Simulation summary

Formula, Space group, Theory, Result
tetragonal SrCu₂GeS₄, I4̄2m, HSE06+D3, formation energy from the elements -0.94 eV per atom
zircon-type CeSiO₄ (310), -, r2SCAN, surface formation energy 0.96 J m⁻²